Simulation summary

Formula  Space group  Functional  Bulk modulus K [GPa]
Cd3ZnTe3S  R3m  GGA-PBEsol  48
Fe₃CoPt₅Ni₃  P2/m  EAM (force field)  201